{"compound": "amorphous indium gallium oxide with an atomic In:Ga ratio of 1:1", "system": "O atom (bonded to 1 In and 2 Ga; 2.70 Å from the defect) at an O vacancy holding two H (charge +2; as one H on metal and a hydroxyl; the missing O was bonded to 2 In and 1 Ga; nearest metals Ga at 1.9 Å, In at 2.3 Å, In at 2.3 Å, Ga at 3.6 Å and In at 3.7 Å)", "method": "DFT (r2SCAN)", "remark": "such values missed their lab check; a learned potential made the glass", "quadrupole coupling C_Q of ¹⁷O [MHz]": 5.89, "field-gradient asymmetry η": 0.41}
{"compound": "clean (-111)-oriented monoclinic ZrO2 surface", "system": "surface Zr atom (bonded to 6 O, and to O of the adsorbate; 1.3 Å below the adsorbate-free surface's top heavy atom; one of 2 alike) beside reacted HCOOH (split into CHO2 (on Zr) and H (on O)), coverage 0.75 per nm²", "method": "PBEsol ΔSCF on r2SCAN+rVV10 geometries", "remark": "its lab check passed, but had no case like this; its calibration, in a metal, may not carry over; other products may be lower; less sure for a transition metal in a compound", "core-level Zr 3d5/2 binding energy (from the vacuum level of the adsorbate-free surface, calibrated to one measured line) [eV]": 186.50}